DFT results

Calculations on Cr5Fe3 [#65] with SevenNet-l3i5 (machine-learned potential) yield a ΔHf of -0.04 eV atom⁻¹.
Calculations on a (001)-oriented surface of In2Te [#12] (12.6 Å film) with optB88-vdW yield a calculated energy band gap of 0.00 eV.
With optPBE-vdW, we obtain for Pd-site Ni in Mg4Pd2Sr [#136] (1 in 8) a substitution energy of 1.34 eV.
Calculations on Ga-site Al in Ga2Os [#70] (1 in 24) with PET-OMAD-S (machine-learned potential) yield a substitution energy of -0.53 eV.